crystal & symmetry & case & functional & remark & energy of formation [eV] \\
\hline
RhPt6Au & P4/mmm & neutral Pt-on-Au antisite, 32-atom cell, from the pure elements & r2SCAN meta-GGA & - & -0.22 \\
Hf2S3Se & - & neutral S vacancy (site 3 of 6) in a sheet, 36-atom cell, from the pure elements & r²SCAN+rVV10 & doubtful: it includes the strain energy of another functional's geometry & 4.31 \\
La8SbP3Te4 & No. 166 & neutral vacant P site (Va_P), relative to the pure elements, supercell of 32 atoms & GGA-PBEsol & - & 4.12 \\
Al5P2AsSb2 & Cm & neutral P vacancy (site 1 of 2), 30-atom cell, from the pure elements & GGA-PBEsol & - & 3.26 \\
Ga5AlP2As4 & No. 25 & neutral Al-on-Ga antisite defect (Al_Ga) (site 4 of 5), relative to the pure elements, supercell of 24 atoms & r²SCAN+D3(BJ)-ATM & - & -0.37 \\
CaPdRhGe2 & No. 119 & neutral vacant Rh site (Va_Rh), relative to the pure elements, supercell of 25 atoms & HSE06 hybrid DFT & doubtful: it includes the strain energy of another functional's geometry & 1.83 \\
In6AlP2As5 & Cm & neutral Al-on-P antisite (next to 4 In), 42-atom cell, from the pure elements & r2SCAN meta-GGA & - & 2.78 \\
ScGeSe & No. 129 & neutral Se interstitial (Se_i), relative to the pure elements, supercell of 24 atoms & GGA-PBEsol & - & 1.60 \\
K2PtCl6-type Rb2ZrCl6 & - & neutral vacant Zr site (Va_Zr), relative to the pure elements, supercell of 36 atoms & mBEEF & doubtful: it includes the strain energy of another functional's geometry & 14.69 \\
Hf2TaNbC4 & No. 166 & neutral C interstitial (C_i), relative to the pure elements, supercell of 32 atoms & r2SCAN meta-GGA & - & 4.69 \\
SnGeSi & No. 164 & neutral Si-on-Sn antisite defect (Si_Sn), relative to the pure elements, supercell of 24 atoms & WC & doubtful: it includes the strain energy of another functional's geometry & -0.18 \\
RbLiTe & No. 129 & neutral H interstitial (H_i), relative to the pure elements, supercell of 48 atoms & GGA-PBEsol & - & 1.85 \\
HfZnGa2 & P4/mmm & neutral Hf vacancy, 32-atom cell, from the pure elements & GGA-PBEsol & - & 2.00 \\
wurtzite AlAs & - & neutral vacant As site (Va_As), arsenic-rich, 48 atoms/cell & r2SCAN meta-GGA & - & 4.67 \\
Sc4Pd2CuIn & No. 166 & neutral In-on-Pd antisite defect (In_Pd), relative to the pure elements, supercell of 32 atoms & r²SCAN+SOC & - & 0.84 \\
CaMg8Rh4 & C2/m & neutral Mg-on-Rh antisite, 26-atom cell, from the pure elements & GGA-PBEsol & - & 0.99 \\
TiTe & P4/nmm & neutral Ti-on-Te antisite, 32-atom cell, Ti-rich & BEEF-vdW & doubtful: it includes the strain energy of another functional's geometry & 1.07 \\
SnGe13 & No. 1 & neutral Ge interstitial (Ge_i), tin-rich, 28 atoms/cell & HSE06 hybrid DFT & doubtful: it includes the strain energy of another functional's geometry & 4.02 \\
HgZnSe2 & No. 156 & neutral Hg interstitial (Hg_i), relative to the pure elements, supercell of 48 atoms & rev-vdW-DF2 & doubtful: it includes the strain energy of another functional's geometry & 1.13 \\
Ca4Pt3 & No. 166 & neutral Pt interstitial (Pt_i), platinum-rich, 28 atoms/cell & r2SCAN meta-GGA & - & -1.17 \\
Sr4ScTi3O12 & No. 229 & neutral Sc-on-Ti antisite defect (Sc_Ti), relative to the pure elements, supercell of 40 atoms & GGA-PBEsol & - & 2.24 \\
PbSn4S5 & No. 79 & neutral vacant S site (Va_S) (next to 1 Pb and 5 Sn), relative to the pure elements, supercell of 30 atoms & HSE06 hybrid DFT & doubtful: it includes the strain energy of another functional's geometry & 1.60 \\
BaNi4Ga6 & P-6m2 & neutral H interstitial, 33-atom cell, from the pure elements & r2SCAN meta-GGA & doubtful: a label or description may not fit the structure that was computed & 0.04 \\
Si2GeSn & No. 25 & neutral Sn-on-Si antisite defect (Sn_Si) (site 2 of 4), relative to the pure elements, supercell of 32 atoms & vdW-DF3-opt2 & doubtful: it includes the strain energy of another functional's geometry & 0.25 \\
LaPtSbO6 & No. 149 & neutral vacant Sb site (Va_Sb), relative to the pure elements, supercell of 54 atoms & GGA-PBEsol & doubtful & 9.80 \\
Si5C & No. 10 & neutral vacant C site (Va_C), silicon-rich, 48 atoms/cell & SG4 & doubtful: it includes the strain energy of another functional's geometry & 2.18 \\
ScSb3Se3Te3 & No. 8 & neutral Se interstitial (Se_i), relative to the pure elements, supercell of 30 atoms & PET-OMAD-S+D3(BJ) (machine-learned potential) & - & 1.67 \\
Si7C5Ge2 & Imm2 & neutral Si vacancy (site 3 of 4), 28-atom cell, from the pure elements & GGA-PBEsol & - & 1.33 \\
Sc4In2O & No. 139 & neutral In-on-Sc antisite defect (In_Sc) (10-fold site), relative to the pure elements, supercell of 35 atoms & HSE06 hybrid DFT & doubtful: it includes the strain energy of another functional's geometry & 1.18 \\
Hf2Ta2SSe7 & No. 156 & neutral vacant Se site (Va_Se) (site 4 of 7), relative to the pure elements, supercell of 36 atoms & r²SCAN+D3(BJ) & doubtful: the cell's symmetry or starting geometry may have kept it from a lower structure & 3.97 \\
Pb2Sn2SeTe3 & No. 166 & neutral vacant Se site (Va_Se), relative to the pure elements, supercell of 32 atoms & GGA-PBEsol & - & 2.22 \\
Pt9Cu2In & No. 123 & neutral vacant Pt site (Va_Pt) (site 1 of 4), relative to the pure elements, supercell of 24 atoms & r2SCAN meta-GGA & - & 0.80 \\